Simulation summary

| crystal | case | functional | remark | result |
|---|---|---|---|---|
| Si2H6* → SiH3SiH2* + H* on Ir(211) precovered with 1.6 hfac nm⁻² | 1.82 nm² cell, hfac: hexafluoroacetylacetonate | harmonic transition-state theory on RPBE//rev-vdW-DF2 | any barrier to entering the layer is left out | log10 of the reactive uptake coefficient at 300 °C, excluding site blocking by the layer -15.6 |
| reaction Ni(CH2CHCH2)(Cp)* → Ni(CH2CCH2)(Cp)* + H* on Ni-terminated δ-Ni2Si(100) (axes b < a < c) precovered with 2.9 N(CH3)2 per nm² | surface cell area 1.05 nm² | harmonic transition-state theory on r²SCAN+rVV10//rev-vdW-DF2 | the same calculation in rev-vdW-DF2 missed its lab check on clean surfaces' barriers; the layer rearranges into a higher form than its reference, and a lower one may exist; may be too fast, as any rise to the separated fragments isn't counted | log10 of the reactive uptake coefficient at 300 °C, excluding site blocking by the layer -0.4 |
| reaction Rh(EtCp)(cod)* → Rh(EtCp)* + cod* on Rh(211) | cod: 1,5-cyclooctadiene | harmonic transition-state theory on RPBE//rev-vdW-DF2 | the barrier may be far too high, as the path may not begin at the reactant's lowest pose; DFT didn't follow the whole path | log10 of the probability of reaction per surface impingement from the gas at 300 °C -11.8 |
| chd(ads) → cyclo[CH2CHCHCHCHCH](ads) + H(ads) on PF3-precovered Mo(110) (3.6 PF3 per nm²) | 1.12 nm² cell, chd: 1,3-cyclohexadiene | harmonic transition-state theory on rev-vdW-DF2 | this method missed its lab check on clean surfaces' barriers; any barrier to entering the layer is left out; may be too fast, as any rise to the separated fragments isn't counted | log10 of the reactive uptake coefficient at 300 °C, excluding site blocking by the layer 0.0 |